| compound | space group | method | magnetic moment [μB per atom] |
|---|---|---|---|
| PtMgTeO₆ | P3̄1c, No. 163 | DFT (r2SCAN) | 0.00 |